## Li$_{4}$Nb$_{3}$Mn$_{3}$Te$_{2}$O$_{16}$ (space group Cm)
r²SCAN results
remark: not the ground state; doubtful
electron band mass: 4.42 m_0

## Ba2SrTi3O9 (space group Pm), -1.6% biaxial strain in the (001) plane
PBE results
electron band mass: 0.76 m_0

## SnSiO$_{4}$ (space group P2), uniaxially strained by -1% along [010]
PBEsol results
electron band mass: 0.45 m_0

## Al$_{8}$P$_{3}$As$_{5}$ (space group P2)
r²SCAN results
electron band mass: 0.31 m_0

## LiBeAs (space group P4/nmm), uniaxially strained by +1% along [100]
LDA results
electron band mass: 0.31 m_0

## Sc$_{2}$Cd$_{3}$SnO$_{8}$ (space group Cm), uniaxially strained by +2% along [001]
PBEsol results
electron band mass: 0.30 m_0

## Pb3Hf2SnO9 (space group P4mm)
PBE results
electron band mass: 0.33 m_0

## MgGe$_{3}$Cd$_{2}$O$_{6}$ (space group P4mm), at 3 gigapascals
rev-vdW-DF2 results
electron band mass: 1.50 m_0

## GeSi13 (space group R3m), +2% biaxial strain in the (0001) plane
GFN1-xTB (tight binding) results
electron band mass: 0.35 m_0

## Sr$_{3}$Ti$_{2}$SnO$_{9}$ (space group P4/mmm)
r²SCAN results
electron band mass: 0.67 m_0

## YLuO$_{3}$ (space group P3m1), +3% biaxial strain in (0001), no Poisson relaxation
PBEsol results
electron band mass: 0.38 m_0

## TaNbO$_{5}$ (space group P2$_{1}$/m)
optB88-vdW results
electron band mass: 0.59 m_0

## Ga$_{6}$P$_{5}$As (space group C222)
SCAN results
remark: doubtful
electron band mass: 0.41 m_0

## In$_{5}$AlP$_{6}$ (space group P$\bar{4}$m2)
WC results
electron band mass: 0.07 m_0

## MgZnSn2O6 (space group R3), +0.75% biaxial strain in the (0001) plane
PBEsol results
electron band mass: 0.23 m_0

## BaPbTi2O6 (space group Pm), -0.5% biaxial strain in the (001) plane
PBE results
electron band mass: 0.75 m_0